DFT results

## gaseous BF2I, name: difluoroiodoborane
CCSD(T)//ωB97X-D3(BJ) results
remark: not checked against measurements
EA_adiab: 0.29 eV
vertical detachment energy (VDE) of the anion: 1.87 eV

## gaseous C2H5, name: ethyl radical
r2SCAN-D4//ωB97X-D3(BJ) results
remark: this method's mean absolute error is over its lab check's limit; more diffuse functions might bind the anion more; the ion is at best metastable
EA_adiab: -0.44 eV

## gaseous YHCl, name: chlorohydridoyttrium
ωB97M-V//ωB97X-D3(BJ) results
remark: not checked against measurements
EA_adiab: 1.16 eV

## gaseous TaH2F2, name: difluorodihydridotantalum
PBE0-D3(BJ)//ωB97X-D3(BJ) results
remark: not checked against measurements; a ground state's spin is unsure
EA_adiab: 0.60 eV
vertical detachment energy (VDE) of the anion: 1.22 eV

## gaseous N2O, name: nitrous oxide
ωB97M-V//ωB97X-D3(BJ) results
remark: the ion is at best metastable
EA_adiab: -0.06 eV

## gaseous SiEtCl3, name: trichloro(ethyl)silane
B2GP-PLYP-D3(BJ)//ωB97X-D3(BJ) results
EA_adiab: 0.24 eV

## gaseous Si(SiMe3)F, name: fluoro(trimethylsilyl)silicon
ωB97M-V//ωB97X-D3(BJ) results
remark: not checked against measurements
EA_adiab: 1.02 eV

## gaseous (CF3)2CHOH, name: hexafluoroisopropanol
r2SCAN-D4//ωB97X-D3(BJ) results
remark: not checked against measurements
adiabatic electron affinity (rearranged anion): 0.43 eV
vertical detachment energy of the isomerized anion: 4.12 eV

## gaseous AlMeF2, name: difluoro(methyl)aluminium
CCSD(T)//ωB97X-D3(BJ) results
remark: not checked against measurements
EA_adiab: 0.40 eV
vertical detachment energy (VDE) of the anion: 1.35 eV

## gaseous GaMe2(iBu), name: isobutyldimethylgallium
PBE0-D3(BJ)//ωB97X-D3(BJ) results
remark: not checked against measurements; the ion is at best metastable
EA_adiab: -0.08 eV
vertical detachment energy (VDE) of the anion: 0.69 eV

## gaseous BMe(AsH3), name: (arsine)(methyl)boron
ωB97M-V//ωB97X-D3(BJ) results
remark: not checked against measurements; a ground state's spin is unsure; the ion is at best metastable
EA_adiab: 0.00 eV

## gaseous Ni(CO)2(PH3), name: dicarbonyl(phosphine)nickel
B2GP-PLYP-D3(BJ)//ωB97X-D3(BJ) results
remark: not checked against measurements; spin-contaminated
EA_adiab: 0.33 eV
vertical detachment energy (VDE) of the anion: 0.43 eV